| crystal | symmetry | theory | Li₂ZrO₃–Li₂HfO₃ mixing energy (C2/c endmembers as reference) [meV per atom] |
|---|---|---|---|
| lithium hafnium zirconium oxide Li₄HfZrO₆ | C2 | PBE | 0.153 |